cubic IrAl (No. 221), N_i defect, in equilibrium with NH3 and H2 at 1 bar each, compound phases excluded by r²SCAN (remark: not checked against measurements; the real crystal is probably full of vacancies, unlike this ideal one) => log₁₀ ceq (dissolved N atoms per host atom, T = 100 °C) -52.4, log₁₀ ceq (dissolved N atoms per host atom, T = 400 °C) -28.1, log₁₀ ceq (dissolved N atoms per host atom, T = 800 °C) -16.7
hexagonal Hf (No. 194), N_i defect, in equilibrium with NH3 and H2 at 1 bar each, compound phases excluded by PBEsol on rescaled r2SCAN geometries (remark: the same calculation in r2SCAN missed its lab check on heats of solution; beyond the dilute limit, so only a formal value) => log₁₀ ceq (dissolved N atoms per host atom, T = 100 °C) 44.8, log₁₀ ceq (dissolved N atoms per host atom, T = 400 °C) 25.4, log₁₀ ceq (dissolved N atoms per host atom, T = 800 °C) 16.6